Q: What does r2SCAN on HSE06 geometries give for tin incorporated on the hafnium sublattice in monoclinic HfO₂ (P2₁/c) (charge +1, spin 1/2, about C1 symmetry, nucleus: Hf with 7 O at 2.03 to 2.21 Å, 2.17 Å from the atom with the most spin) (remark: the isotropic part lacks core polarization)?
A: The ¹⁷⁷Hf isotropic hyperfine parameter a_iso is -14.5 MHz and the b(¹⁷⁷Hf) in A∥ = a + 2b is -0.52 MHz.